LAK with a full core hole on r2SCAN geometries predicts that an O atom (neighbours Zn at 1.89 Å (which has 4 O), Zn at 1.95 Å (4 O), Zn at 1.98 Å (4 O), Zn at 2.05 Å (4 O); 3.9 Å from the defect) at an O vacancy (charge +2; the missing O was bonded to 2 In and 2 Zn; nearest metals In at 2.2 Å, Zn at 2.2 Å, In at 2.4 Å, Zn at 2.5 Å and Zn at 3.2 Å) in a-InZnO (In:Zn = 1:5) (1 eV broadening, energy scale calibrated to ZnO's measured peak) (remark: not checked against measurements; a learned potential made the glass; the structure isn't a minimum in HSE06) has a peak cross-section of the O K-edge absorption (1st of 2 peaks) of 1.15 Mb and a peak cross-section of the O K-edge absorption (2nd of 2 peaks) of 0.40 Mb.